## Si(110), with one H on each top Si atom versus amorphous SiO2 with 4.1 OH per nm², initial uptake of SiCl4 with no inhibitor, precursor at 10 Pa
transition-state theory on r²SCAN+rVV10 (no better than guessing on published processes) results
remark: this method missed its lab check on sticking probabilities; first steps on ideal surfaces, not a film's selectivity; one patch of a glass that a learned potential made; the limits are for a further step that takes 1 s or no time; the reference surface relaxed to a lower form; the slab has a lower form; this approach missed its lab check on selectivity
lower limit of log10 of the uptake rate on H-terminated Si(110) over that on SiO2 (400 °C): -14.4
lower limit of log10 of the uptake rate on H-terminated Si(110) over that on SiO2 (500 °C): -12.4
lower limit of log10 of the uptake rate on H-terminated Si(110) over that on SiO2 (600 °C): -10.9
upper limit of log10 of the uptake rate on H-terminated Si(110) over that on SiO2 (400 °C): -8.1
upper limit of log10 of the uptake rate on H-terminated Si(110) over that on SiO2 (500 °C): -6.9
upper limit of log10 of the uptake rate on H-terminated Si(110) over that on SiO2 (600 °C): -6.0